Computed values

Au₂Pd₅Mg (Pbam); DFT-r2SCAN; E_f -0.32 eV atom⁻¹
Co₂Ca₅N₆ (C2/c); DFT-r2SCAN; E_f -0.70 eV atom⁻¹
Ce₅O₄N (I4/m); DFT-r2SCAN; E_f -2.83 eV atom⁻¹
Ti₈Pb₈O₂₃ (Pm); r²SCAN+U; E_f -2.48 eV atom⁻¹
Ti₄Cu₃O₁₂ (Im3̄); DFT-r2SCAN; E_f -2.29 eV atom⁻¹
Pd6CuSn2 (P42/mnm); DFT-r2SCAN; E_f -0.44 eV atom⁻¹
TlPu(CO3)2 (C2/c); r²SCAN+U; E_f -2.07 eV atom⁻¹
Sr₅Sb₃Br (P6₃/mcm); r²SCAN+rVV10; E_f -1.52 eV atom⁻¹